Calculated properties

Calculations on a surface N atom (bonded to 4 Al; 0.1 Å below the adsorbate-free surface's top heavy atom) beside reacted TaCl5 (split into Cl4Ta (on Al and N) and Cl (on Al)) on clean AlN(10-10) (surface coverage 1.08 nm⁻²) with HSE06 ΔSCF on r²SCAN+rVV10 geometries (remark: its lab check passed, but had no case like this; other products may be lower) yield a N 1s core ionization energy (relative to the vacuum level of the surface with no adsorbate, calibrated using one experimental peak) of 400.99 eV and a binding energy offset of the nitrogen 1s photoemission peak from the substrate's own peak of -0.13 eV. With PBEsol ΔSCF on r²SCAN+rVV10 geometries, we obtain for a surface N atom (bonded to 2 H and Si, and to Ti of the adsorbate; donating an H bond to Cl, donating an H bond to N; level with the adsorbate-free surface's top heavy atom) beside the adsorbed product of the step Hf-N-H* + TiCl4 → Hf-N-TiCl3* + HCl (earlier: HfCl4 binds at N-H and loses Cl as HCl, then NH3 replaces the grafted group's Cl with NH2, releasing HCl (three times)) on β-Si$_{3}$N$_{4}$ (0001) with surface densities of 6.0 nm⁻² for NH$_{2}$ and 6.0 nm⁻² for NH (surface coverage 0.67 nm⁻²) (remark: its lab check passed, but had no case like this; the product may have lower forms) a N 1s core ionization energy (relative to the vacuum level of the surface with no adsorbate, calibrated using one experimental peak) of 401.67 eV and a binding energy offset of the nitrogen 1s photoemission peak from the substrate's own peak of 1.12 eV. Calculations on a surface N atom (bonded to 3 Ga, and to Al of the adsorbate; level with the adsorbate-free surface's top heavy atom; one of 2 alike) beside intact adsorbed AlCl3 on clean GaN(10-10) (surface coverage 1.01 nm⁻²) with PBEsol ΔSCF on r²SCAN+rVV10 geometries (remark: its lab check passed, but had no case like this; at best metastable, as a reacted form is lower) yield a N 1s core ionization energy (relative to the vacuum level of the surface with no adsorbate, calibrated using one experimental peak) of 402.06 eV and a binding energy offset of the nitrogen 1s photoemission peak from the substrate's own peak of -0.02 eV. With PBEsol ΔSCF on r²SCAN+rVV10 geometries, we obtain for an N atom (in C8H20N2OTa; bonded to 2 C and Ta) of the adsorbed product of the step O-Ta(NtBu)(NEt2)2* + H2O → O-Ta(NtBu)(NEt2)(OH)* + HNEt2 (earlier: Ta(NtBu)(NEt2)3 binds at O-H and loses NEt2 as HNEt2) on hydroxylated m-HfO$_{2}$(-111) with terminal and bridging OH coverages of 2.3 and 2.3 nm⁻² (surface coverage 0.76 nm⁻²) (remark: its lab check passed, but had no case like this; the product may have lower forms) a N 1s core ionization energy (relative to the vacuum level of the surface with no adsorbate, calibrated using one experimental peak) of 403.34 eV.